Formula	Symmetry	System	Functional	Remark	Average electron effective mass [m_e]
CuNa₃O₃	P4₂/mnm	ε_biax = -0.75% in the (110) plane	DFT-LDA	doubtful	2.18